Relaxed structures from a DFT study of these cases:
- an O vacancy with 2 N in place of 2 O beside it near the interface of orthorhombic Hf0.5Zr0.5O2(100) on amorphous SiO2
- an O vacancy near the interface of orthorhombic Hf0.5Zr0.5O2(100) on amorphous SiO2

They can include metastable forms and reference structures, such as a clean host or a free molecule. Learned potentials proposed many of the starting structures, and made any amorphous part.

A periodic cell (Hf25N2O171Si37Zr25, charge +6), relaxed in r2SCAN:
260
Lattice="11.3069 0 0 0.0483 11.343 0 0 0 25.8547" pbc="T T T"
O 6.728 1.007 0.143
O 2.822 5.977 0.087
O 4.946 7.624 0.118
O 11.181 10.244 0.087
O 0.301 6.715 0.23
O 7.256 8.805 0.187
O 9.299 1.789 0.27
O 2.452 10.878 0.341
O 4.863 4.02 0.394
Zr 9.117 4.034 0.842
Hf 1.062 4.897 0.797
Hf 3.531 9.195 0.844
Zr 2.462 1.788 0.87
Zr 4.634 5.806 1.122
Zr 11.262 8.518 1.123
Zr 6.818 10.632 1.213
Hf 5.945 2.701 1.313
Hf 8.21 7.33 1.27
Hf 10.466 0.544 1.434
O 4.281 1.528 1.787
O 10.927 3.644 1.787
O 6.568 6.135 1.79
O 1.846 8.433 1.816
O 8.786 10.674 1.763
O 7.71 3.274 2.396
O 2.066 3.358 2.41
O 5.319 10.094 2.398
O 0.94 1.011 2.498
O 8.888 5.537 2.502
O 4.186 7.91 2.541
O 9.864 7.855 2.473
O 3.311 5.553 2.612
O 6.564 0.949 2.766
O 10.988 10.163 2.787
O 0.733 6.094 2.858
O 7.463 8.641 2.9
O 5.332 3.893 3.038
O 9.813 1.595 3.122
O 3.02 10.707 3.164
Zr 0.295 2.798 3.526
Zr 7.047 5.076 3.544
Zr 2.451 7.288 3.455
Zr 4.612 0.482 3.57
Zr 9.176 9.601 3.646
Hf 3.454 4.034 3.927
Hf 10.306 6.22 3.855
Hf 5.616 8.588 3.864
Hf 7.985 1.816 3.974
Hf 1.249 10.812 4.003
O 5.827 6.534 4.41
O 3.526 1.954 4.525
O 10.319 4.172 4.469
O 1.28 8.686 4.458
O 8.342 11.143 4.687
O 9.665 8.02 4.976
O 0.508 1.249 5.091
O 7.341 3.552 5.053
O 2.769 5.796 5.073
O 8.464 5.837 5.128
O 5.16 10.341 5.068
O 1.685 3.516 5.179
O 3.969 8.105 5.198
O 6.258 1.276 5.343
O 7.115 8.876 5.586
O 10.911 10.26 5.59
O 4.698 4.238 5.696
O 0.145 6.342 5.663
O 2.493 11.073 5.782
O 9.183 2.039 5.859
Zr 4.624 6.331 6.147
Zr 2.349 1.755 6.217
Zr 9.148 4.132 6.193
Zr 0.189 8.353 6.164
Zr 6.95 10.895 6.249
Hf 10.355 0.603 6.511
Hf 8.207 7.442 6.462
Hf 3.727 9.688 6.545
Hf 5.918 2.905 6.581
Hf 1.453 5.056 6.558
O 6.477 6.212 7.01
O 1.97 8.604 7.107
O 4.191 1.731 7.199
O 10.974 3.915 7.194
O 8.835 10.842 7.41
O 7.699 3.501 7.721
O 3.189 5.642 7.665
O 9.946 8.186 7.666
O 5.485 10.245 7.715
O 0.639 0.926 7.823
O 2.065 3.318 7.843
O 8.892 5.775 7.763
O 4.325 7.98 7.777
O 6.586 1.183 7.969
O 0.784 6.337 8.25
O 7.432 8.396 8.24
O 5.342 3.947 8.405
O 3.136 10.818 8.417
Zr 6.986 5.353 8.819
Zr 2.563 7.461 8.78
Zr 4.768 0.685 8.896
Zr 0.241 2.991 8.912
O 9.762 1.823 9.021
Hf 10.268 6.446 9.107
Zr 8.844 9.618 9.06
Hf 3.53 4.109 9.229
Hf 5.612 8.7 9.24
Hf 7.738 2.155 9.338
Hf 1.418 10.935 9.385
O 1.277 8.905 9.57
O 5.658 6.63 9.658
O 10.404 4.438 9.878
O 3.565 2.009 9.975
O 8.219 0.098 10.173
O 2.759 5.869 10.194
O 9.686 8.129 10.211
O 10.719 10.438 10.206
O 1.701 3.612 10.397
O 7.241 3.894 10.384
O 8.438 6.058 10.365
O 3.877 8.237 10.441
O 5.178 10.495 10.388
O 0.614 1.414 10.48
O 6.121 1.54 10.579
O 7.311 9.162 10.612
Hf 9.988 0.913 10.909
O 0.135 6.621 11.032
O 4.613 4.378 11.088
O 2.306 11.026 11.194
Zr 0.231 8.631 11.317
O 8.808 2.404 11.45
Zr 4.396 6.505 11.45
Zr 2.401 1.794 11.601
Zr 9.032 4.446 11.573
Hf 1.332 5.135 11.627
Zr 6.639 11.033 11.613
Hf 8.269 7.666 11.736
Hf 6.015 3.173 12.093
O 6.373 6.665 12.082
O 1.816 8.585 12.348
O 10.895 4.078 12.448
Hf 3.392 9.783 12.59
O 9.878 8.692 12.725
O 8.882 0.029 12.82
O 2.688 6.104 12.795
O 10.98 0.249 12.93
O 3.607 0.861 12.982
O 8.857 6.105 13.031
O 6.282 1.319 13.063
N 1.969 3.353 13.12
O 7.429 4.168 13.207
O 4.563 7.945 13.157
O 7.244 8.695 13.2
O 5.34 10.477 13.229
N 10.004 11.038 13.361
O 4.656 3.312 13.523
Si 6.118 7.585 13.474
Si 0.445 3.761 13.82
Si 4.998 0.642 13.864
Si 7.834 5.46 14.196
Si 10.064 9.313 14.21
Si 3.264 3.51 14.307
O 0.726 5.339 14.276
Si 2.221 6.064 14.413
O 2.746 9.932 14.414
O 11.068 2.594 14.632
O 6.597 6.477 14.576
O 0.243 9.075 14.618
O 3.222 4.977 15.025
O 2.185 7.447 15.184
O 8.893 9.381 15.246
Si 1.754 9.008 15.287
O 4.938 0.844 15.448
O 2.954 2.413 15.447
O 8.649 5.13 15.522
O 0.239 0.262 15.915
Si 11.03 1.79 16.064
O 9.463 1.701 16.419
Si 4.163 1.945 16.435
O 5.08 3.271 16.632
O 9.623 7.342 16.577
Si 9.077 8.85 16.818
O 1.551 9.521 16.794
Si 9.412 5.758 16.853
O 10.786 4.939 17.027
O 0.59 2.642 17.112
Si 0.366 10.567 17.201
O 7.525 3.08 17.406
O 10.259 9.777 17.391
O 7.654 8.968 17.544
Si 8.736 2.122 17.817
O 3.68 1.416 17.878
Si 6.077 3.591 17.884
Si 11.146 3.724 18.072
O 8.663 5.572 18.236
O 6.141 5.151 18.316
O 0.558 0.121 18.509
O 8.244 0.784 18.55
O 9.834 2.97 18.665
Si 6.988 8.82 19.049
O 5.603 2.655 19.107
O 0.783 4.209 19.248
Si 7.385 5.774 19.193
O 5.372 8.903 19.192
Si 4.26 1.795 19.38
O 7.362 7.337 19.546
O 1.196 6.811 19.582
O 0.558 9.338 19.852
Si 8.403 0.03 19.976
O 7.633 9.985 19.953
Si 0.22 10.898 19.996
O 4.656 0.445 20.142
Si 1.175 5.354 20.294
O 9.98 11.067 20.298
O 3.299 2.631 20.394
O 2.995 8.603 20.386
Si 1.449 8.158 20.451
O 7.556 4.936 20.555
Si 4.583 8.66 20.605
O 2.645 5.098 20.887
O 0.99 0.33 21.126
O 7.897 1.037 21.108
O 5.099 4.348 21.196
O 5.119 7.308 21.321
Si 3.582 3.902 21.391
O 0.16 5.407 21.565
Si 4.655 0.039 21.716
O 4.957 9.801 21.694
Si 6.581 4.536 21.781
O 0.9 7.897 21.965
O 3.252 0.35 22.41
Si 7.193 1.577 22.42
Si 1.678 0.568 22.543
O 7.098 3.177 22.452
O 5.758 0.86 22.566
Si 0.368 6.547 22.696
O 6.489 5.711 22.897
Si 5.447 6.943 22.853
O 3.369 3.654 22.994
O 1.391 2.049 23.144
O 4.075 6.609 23.64
O 10.327 6.67 23.58
O 8.103 1.245 23.746
O 6.162 8.185 23.654
O 1.183 10.856 23.676
O 1.542 6.177 23.754
Si 2.523 2.792 24.053
Si 2.762 6.873 24.544
O 3.346 1.707 24.94
O 2.608 8.411 25.069
Si 5.895 8.654 25.14
Si 7.939 1.802 25.219
Si 10.155 6.38 25.159
Si 1.118 11.064 25.246
O 1.873 3.521 25.424
O 10.662 4.718 25.436
O 7.448 3.313 25.598
O 5.206 10.064 25.58
O 8.62 5.831 25.747
O 0.597 1.185 25.816
O 9.662 7.934 25.767

A periodic cell (Hf25N2O171Si37Zr25, charge +5, net moment 1 μB), relaxed in r2SCAN:
260
Lattice="11.3069 0 0 0.0483 11.343 0 0 0 25.8547" pbc="T T T"
O 2.826 5.961 0.08
O 4.949 7.609 0.139
O 11.182 10.216 0.125
O 6.709 1.001 0.152
O 0.309 6.714 0.231
O 7.253 8.807 0.181
O 9.287 1.778 0.284
O 4.855 4.019 0.384
O 2.446 10.866 0.36
Hf 1.062 4.894 0.818
Zr 2.432 1.774 0.897
Zr 9.108 4.03 0.858
Hf 3.528 9.185 0.864
Zr 4.617 5.787 1.153
Zr 11.246 8.492 1.165
Zr 6.785 10.625 1.225
Hf 5.923 2.697 1.318
Hf 8.187 7.318 1.259
Hf 10.442 0.526 1.461
O 4.256 1.532 1.798
O 10.917 3.65 1.8
O 6.559 6.123 1.786
O 1.837 8.437 1.823
O 8.758 10.67 1.759
O 2.039 3.344 2.421
O 7.68 3.269 2.4
O 5.261 10.084 2.388
O 0.909 1.001 2.524
O 8.873 5.528 2.505
O 9.814 7.848 2.482
O 3.239 5.543 2.599
O 4.161 7.887 2.559
O 6.529 0.942 2.772
O 10.94 10.163 2.847
O 0.697 6.131 2.856
O 7.411 8.646 2.872
O 5.298 3.931 3.016
O 9.787 1.605 3.122
O 2.973 10.718 3.196
Zr 2.422 7.29 3.478
Zr 4.569 0.479 3.59
Zr 0.27 2.789 3.552
Zr 7.032 5.075 3.551
Zr 9.104 9.586 3.649
Hf 3.43 4.037 3.939
Hf 10.281 6.231 3.876
Hf 5.586 8.584 3.877
Hf 7.96 1.81 3.982
Hf 1.207 10.82 4.064
O 5.809 6.532 4.408
O 3.51 1.968 4.525
O 10.302 4.179 4.471
O 1.254 8.695 4.476
O 8.296 11.138 4.654
O 9.66 8.047 4.987
O 0.475 1.264 5.13
O 7.324 3.554 5.054
O 2.754 5.799 5.072
O 8.449 5.845 5.128
O 5.143 10.336 5.065
O 1.67 3.523 5.185
O 3.959 8.1 5.226
O 6.236 1.282 5.349
O 7.108 8.869 5.561
O 4.683 4.24 5.694
O 0.128 6.348 5.664
O 10.959 10.3 5.75
O 2.507 11.088 5.799
O 9.164 2.03 5.857
Zr 9.136 4.129 6.202
Zr 4.609 6.324 6.167
Zr 0.179 8.371 6.204
Zr 6.934 10.899 6.248
Zr 2.331 1.766 6.25
Hf 8.19 7.441 6.468
Hf 10.34 0.661 6.648
Hf 5.9 2.903 6.598
Hf 1.43 5.064 6.566
Hf 3.724 9.696 6.573
O 6.46 6.208 7.013
O 1.969 8.613 7.125
O 4.179 1.744 7.215
O 10.966 3.91 7.182
O 8.782 10.812 7.362
O 7.686 3.509 7.725
O 3.173 5.649 7.66
O 9.918 8.165 7.665
O 5.504 10.239 7.711
O 0.76 0.969 7.817
O 8.878 5.768 7.756
O 4.31 7.989 7.825
O 2.042 3.347 7.852
O 6.576 1.204 7.976
O 0.775 6.372 8.241
O 7.408 8.368 8.242
O 5.326 3.97 8.402
O 3.177 10.793 8.428
O 9.786 1.742 8.808
Zr 6.976 5.349 8.83
Zr 2.551 7.463 8.803
Zr 4.791 0.686 8.931
Zr 0.221 2.968 8.919
Zr 8.826 9.621 9.038
Hf 10.254 6.459 9.101
Hf 3.512 4.094 9.224
Hf 7.79 2.152 9.333
Hf 5.623 8.708 9.269
Hf 1.461 10.959 9.392
O 1.344 8.92 9.623
O 5.644 6.623 9.679
O 10.388 4.446 9.832
O 10.724 10.435 9.932
O 3.536 2.001 9.95
O 8.199 0.093 10.082
O 2.771 5.868 10.193
O 9.683 8.144 10.209
O 1.678 3.616 10.41
O 7.232 3.889 10.405
O 8.439 6.068 10.354
O 5.232 10.5 10.371
O 0.601 1.377 10.47
O 6.153 1.544 10.616
O 3.907 8.248 10.558
O 7.321 9.152 10.625
Hf 9.996 0.768 10.934
O 0.125 6.638 11.006
O 4.589 4.332 11.081
O 8.948 2.408 11.245
O 2.373 11.021 11.22
Zr 0.197 8.663 11.316
Zr 9.043 4.441 11.533
Zr 4.429 6.437 11.475
Zr 2.377 1.825 11.615
Hf 1.332 5.164 11.626
Zr 6.707 11.067 11.648
Hf 8.279 7.668 11.751
Hf 5.993 3.174 12.145
O 6.398 6.602 12.103
O 1.775 8.483 12.338
O 10.906 4.08 12.416
Hf 3.413 9.598 12.438
O 8.845 11.298 12.608
O 10.963 0.105 12.734
O 9.865 8.669 12.716
O 2.712 6.092 12.797
O 3.705 1.204 12.955
O 8.882 6.084 13.016
O 6.304 1.338 13.125
N 1.986 3.415 13.127
O 5.235 10.527 13.134
O 7.51 4.106 13.2
O 4.583 7.859 13.204
O 7.212 8.668 13.215
N 9.915 11.088 13.389
Si 6.14 7.513 13.501
O 4.738 3.579 13.611
Si 4.971 0.663 13.845
Si 0.448 3.803 13.8
O 0.689 5.404 14.215
Si 7.896 5.412 14.187
Si 10.031 9.427 14.153
Si 3.287 3.595 14.318
O 2.756 9.951 14.258
Si 2.187 6.114 14.401
O 11.065 2.66 14.638
O 6.65 6.41 14.592
O 0.218 9.188 14.571
O 3.133 5.031 15.093
O 2.141 7.517 15.124
Si 1.744 9.093 15.179
O 8.887 9.357 15.23
O 4.901 0.819 15.439
O 2.984 2.463 15.432
O 8.725 5.106 15.513
O 0.267 0.316 15.898
Si 11.039 1.829 16.047
O 9.48 1.73 16.431
Si 4.165 1.949 16.421
O 5.114 3.25 16.637
O 9.655 7.341 16.598
O 1.605 9.595 16.704
Si 9.114 8.856 16.79
Si 9.447 5.76 16.854
O 0.609 2.657 17.113
O 10.828 4.963 17.069
Si 0.402 10.599 17.156
O 10.303 9.792 17.348
O 7.544 3.082 17.45
O 7.702 8.977 17.549
Si 8.767 2.13 17.837
O 3.667 1.434 17.868
Si 6.086 3.576 17.901
Si 11.179 3.728 18.088
O 8.659 5.556 18.216
O 6.136 5.139 18.333
O 0.597 0.114 18.496
O 8.279 0.788 18.567
O 9.865 2.978 18.686
Si 7.024 8.818 19.041
O 5.598 2.638 19.12
Si 7.394 5.767 19.185
O 5.404 8.896 19.189
O 0.823 4.19 19.271
Si 4.244 1.79 19.374
O 7.386 7.331 19.538
O 1.24 6.795 19.588
O 0.6 9.321 19.824
Si 8.439 0.017 19.981
O 7.658 9.979 19.959
Si 0.259 10.88 19.975
O 4.613 0.427 20.129
Si 1.204 5.344 20.309
O 10.017 11.039 20.284
O 3.299 2.625 20.407
Si 1.48 8.149 20.45
O 3.027 8.596 20.402
O 7.566 4.936 20.552
Si 4.619 8.655 20.604
O 2.667 5.091 20.922
O 1.015 0.294 21.132
O 7.947 1.011 21.132
O 5.114 4.317 21.224
O 5.148 7.301 21.323
Si 3.593 3.883 21.417
O 0.172 5.41 21.567
Si 4.655 0.034 21.706
O 4.998 9.802 21.686
Si 6.603 4.527 21.785
O 0.906 7.9 21.958
O 3.26 0.311 22.434
Si 7.212 1.571 22.419
O 7.147 3.173 22.445
O 5.757 0.887 22.525
Si 1.685 0.536 22.56
Si 0.377 6.552 22.698
O 6.507 5.703 22.9
Si 5.459 6.931 22.857
O 3.371 3.629 23.017
O 1.397 2.022 23.151
O 4.084 6.593 23.636
O 10.336 6.668 23.585
O 1.553 6.182 23.748
O 6.161 8.174 23.664
O 1.175 10.838 23.699
O 8.087 1.226 23.765
Si 2.516 2.772 24.075
Si 2.775 6.865 24.547
O 3.332 1.691 24.967
O 2.629 8.402 25.07
Si 7.927 1.792 25.237
Si 10.159 6.373 25.166
Si 5.885 8.641 25.15
Si 1.108 11.041 25.272
O 1.855 3.507 25.437
O 10.662 4.716 25.45
O 7.44 3.305 25.604
O 5.194 10.053 25.579
O 8.616 5.82 25.742
O 0.577 1.162 25.833
O 9.662 7.92 25.776

A periodic cell (Hf25N2O171Si37Zr25, charge +4), relaxed in r2SCAN:
260
Lattice="11.3069 0 0 0.0483 11.343 0 0 0 25.8547" pbc="T T T"
O 2.838 5.966 0.101
O 11.188 10.216 0.148
O 6.707 1.015 0.155
O 4.954 7.61 0.155
O 7.257 8.822 0.178
O 9.288 1.798 0.301
O 0.32 6.732 0.252
O 4.858 4.042 0.386
O 2.45 10.874 0.374
Hf 1.068 4.909 0.847
Zr 2.418 1.787 0.922
Zr 9.107 4.052 0.883
Hf 3.532 9.194 0.885
Zr 4.617 5.792 1.195
Zr 11.244 8.5 1.203
Zr 6.777 10.639 1.237
Hf 5.917 2.715 1.327
Hf 8.181 7.336 1.27
Hf 10.434 0.536 1.48
O 4.246 1.557 1.801
O 10.914 3.676 1.819
O 6.563 6.14 1.797
O 1.838 8.464 1.843
O 8.752 10.684 1.758
O 7.667 3.291 2.409
O 2.026 3.36 2.43
O 5.241 10.1 2.386
O 0.899 1.018 2.531
O 8.87 5.545 2.52
O 9.796 7.864 2.501
O 3.204 5.561 2.613
O 4.156 7.894 2.572
O 6.513 0.968 2.765
O 0.684 6.175 2.87
O 7.392 8.672 2.86
O 10.925 10.18 2.876
O 5.281 3.979 3.007
O 9.776 1.629 3.123
O 2.956 10.75 3.205
Zr 2.417 7.316 3.509
Zr 4.553 0.506 3.605
Zr 0.261 2.8 3.58
Zr 7.029 5.095 3.572
Zr 9.081 9.599 3.667
Hf 10.276 6.251 3.901
Hf 5.579 8.604 3.893
Hf 7.95 1.829 3.992
Hf 3.418 4.061 3.962
Hf 1.194 10.848 4.096
O 5.801 6.554 4.416
O 3.501 2.001 4.518
O 10.301 4.199 4.483
O 1.254 8.722 4.512
O 8.245 11.155 4.612
O 9.654 8.07 5.003
O 0.463 1.284 5.138
O 7.321 3.57 5.058
O 2.748 5.827 5.091
O 8.45 5.853 5.141
O 5.121 10.351 5.061
O 1.663 3.555 5.202
O 3.938 8.121 5.239
O 6.206 1.313 5.335
O 7.097 8.877 5.543
O 4.67 4.269 5.702
O 0.13 6.38 5.676
O 10.956 10.326 5.794
O 2.51 11.122 5.801
O 9.166 2.029 5.864
Zr 9.143 4.138 6.229
Zr 4.594 6.353 6.196
Zr 0.165 8.403 6.237
Zr 6.908 10.926 6.236
Zr 2.312 1.8 6.276
Hf 8.174 7.446 6.474
Hf 5.886 2.928 6.607
Hf 1.424 5.098 6.596
Hf 3.715 9.728 6.591
Hf 10.322 0.674 6.736
O 6.458 6.204 7.006
O 4.163 1.775 7.227
O 10.981 3.941 7.183
O 1.926 8.714 7.203
O 8.709 10.811 7.288
O 7.67 3.542 7.713
O 3.164 5.698 7.686
O 9.892 8.163 7.673
O 5.503 10.259 7.711
O 0.822 1.062 7.782
O 8.895 5.79 7.779
O 4.283 8.017 7.828
O 2.05 3.404 7.875
O 6.559 1.242 7.954
O 7.381 8.346 8.222
O 0.766 6.425 8.255
O 5.322 3.999 8.411
O 3.181 10.819 8.423
O 9.777 1.8 8.696
Zr 6.986 5.384 8.839
Zr 2.524 7.518 8.848
Zr 4.801 0.7 8.945
Zr 0.232 2.978 8.925
Zr 8.813 9.618 8.988
Hf 10.261 6.538 9.156
Hf 7.808 2.168 9.303
Hf 3.517 4.129 9.251
Hf 5.618 8.729 9.28
O 10.655 10.651 9.333
Hf 1.423 10.925 9.338
O 5.632 6.638 9.669
O 1.249 8.909 9.735
O 10.414 4.48 9.829
O 8.154 0.087 9.955
O 3.58 2.024 9.996
O 2.741 5.89 10.214
O 8.472 6.116 10.349
O 9.757 8.281 10.273
O 0.599 1.342 10.442
O 1.687 3.593 10.429
O 7.278 3.902 10.396
O 5.24 10.53 10.379
O 3.915 8.284 10.533
O 6.193 1.573 10.608
O 7.293 9.114 10.627
Hf 9.978 0.634 10.828
O 4.612 4.376 11.086
O 0.084 6.597 11.1
O 9.038 2.354 11.16
O 2.361 10.983 11.165
Zr 9.074 4.417 11.499
Zr 4.416 6.479 11.478
Zr 2.37 1.752 11.595
Hf 1.319 5.135 11.648
Zr 0.27 8.635 11.552
Zr 6.784 11.073 11.648
Hf 8.308 7.681 11.777
Hf 5.991 3.167 12.106
O 6.396 6.572 12.087
O 11.062 10.728 12.192
O 10.902 4.011 12.416
O 1.954 8.416 12.361
O 8.829 11.039 12.359
Hf 3.481 9.695 12.456
O 2.741 6.013 12.815
O 9.886 8.44 12.863
O 3.654 0.938 12.952
O 8.859 5.992 12.982
O 6.29 1.326 13.096
N 1.968 3.311 13.136
O 7.499 4.022 13.197
O 4.606 7.846 13.204
O 5.366 10.459 13.173
N 10.012 11.03 13.197
O 7.265 8.57 13.295
Si 6.151 7.447 13.504
O 4.675 3.407 13.567
Si 5.002 0.603 13.839
Si 0.437 3.733 13.793
Si 10.054 9.475 14.115
O 0.704 5.341 14.186
Si 7.885 5.337 14.158
Si 3.254 3.503 14.319
O 2.813 9.916 14.294
Si 2.203 6.05 14.403
O 0.264 9.207 14.521
O 6.616 6.302 14.576
O 11.047 2.624 14.664
O 3.129 4.944 15.096
O 2.133 7.458 15.12
Si 1.766 9.05 15.164
O 8.957 9.509 15.254
O 4.934 0.792 15.434
O 2.964 2.379 15.446
O 8.732 5.07 15.488
O 0.286 0.291 15.933
Si 11.027 1.793 16.068
Si 4.174 1.9 16.414
O 9.471 1.679 16.46
O 9.612 7.357 16.514
O 5.087 3.232 16.619
O 1.617 9.536 16.698
Si 9.433 5.775 16.806
Si 9.132 8.89 16.767
O 0.574 2.653 17.133
O 10.819 4.989 17.061
Si 0.439 10.556 17.169
O 7.525 3.089 17.406
O 10.343 9.751 17.405
O 7.718 8.999 17.538
Si 8.737 2.138 17.831
O 3.7 1.392 17.875
Si 6.069 3.583 17.866
Si 11.145 3.748 18.08
O 8.64 5.588 18.171
O 6.118 5.149 18.29
O 0.681 0.063 18.508
O 8.212 0.826 18.591
O 9.822 3.01 18.675
Si 7.036 8.834 19.027
O 5.598 2.663 19.107
Si 7.376 5.776 19.142
O 5.418 8.938 19.197
O 0.779 4.214 19.273
Si 4.261 1.791 19.374
O 7.361 7.335 19.514
O 1.249 6.809 19.612
O 0.558 9.311 19.904
Si 8.437 0.033 19.983
O 7.699 9.969 19.959
Si 0.275 10.885 19.986
O 4.657 0.449 20.155
O 10.033 11.117 20.236
Si 1.188 5.351 20.318
O 3.3 2.62 20.398
O 3.031 8.637 20.388
O 7.544 4.939 20.508
Si 1.493 8.157 20.481
Si 4.625 8.687 20.606
O 2.651 5.075 20.92
O 1.015 0.3 21.153
O 7.942 0.982 21.167
O 5.101 4.321 21.221
O 5.135 7.325 21.324
Si 3.584 3.874 21.418
O 0.169 5.424 21.585
Si 4.665 0.055 21.732
O 5.003 9.822 21.703
Si 6.598 4.537 21.757
O 0.968 7.888 22.001
O 3.261 0.329 22.441
Si 7.215 1.585 22.438
O 7.155 3.187 22.415
Si 1.684 0.545 22.58
O 5.757 0.909 22.565
Si 0.4 6.549 22.73
O 6.513 5.718 22.867
Si 5.456 6.94 22.856
O 3.365 3.62 23.017
O 1.389 2.031 23.166
O 4.088 6.589 23.638
O 10.356 6.687 23.607
O 6.156 8.176 23.672
O 1.182 10.843 23.717
O 8.097 1.263 23.779
O 1.567 6.157 23.779
Si 2.509 2.78 24.094
Si 2.788 6.863 24.568
O 3.321 1.699 24.982
O 2.642 8.402 25.08
Si 10.169 6.39 25.189
Si 5.882 8.644 25.162
Si 7.929 1.814 25.257
Si 1.109 11.045 25.294
O 1.85 3.521 25.452
O 10.666 4.736 25.471
O 7.44 3.325 25.617
O 5.191 10.057 25.581
O 0.571 1.167 25.843
O 8.62 5.837 25.753
O 9.669 7.934 25.796
